First-principles data

At the r2SCAN ΔSCF on r2SCAN+rVV10 geometries level, an N atom (in C10H26HfN3; bonded to H, C and Hf; accepting an H bond from O) of the adsorbed product of the step O-Hf(NEt2)3* → O-Hf(NHEt)(NEt2)2* + CH2=CH2 (earlier: Hf(NEt2)4 binds at O-H and loses NEt2 as HNEt2) on low-cristobalite SiO₂ (101) facet terminated by single silanols at 4.9/nm² (adsorbate coverage of 0.61 per nm²) (remark: its lab check passed, but had no case like this; the product may have lower forms) shows a N 1s core-level binding energy (CLBE, from the surface's pre-adsorption vacuum level, aligned to one measured peak) of 403.08 eV.
According to HSE06 ΔSCF on r2SCAN+rVV10 geometries, a surface N atom (bonded to 2 H and Si, and to Cl of the adsorbate; donating an H bond to N; 0.8 Å below the adsorbate-free surface's top heavy atom) beside intact adsorbed ClF3 on a-Si₃N₄ with 4.3 NH₂/nm² and 4.3 NH/nm² (adsorbate coverage of 0.86 per nm²) (remark: its lab check passed, but had no case like this; one small patch, and a learned potential made the glass; the surface is metastable, as it has a lower form; at best metastable, as a reacted form is lower) has a N 1s core-level binding energy (CLBE, from the surface's pre-adsorption vacuum level, aligned to one measured peak) of 403.57 eV and a binding energy offset of the nitrogen 1s photoemission peak from the substrate's own peak of 2.50 eV.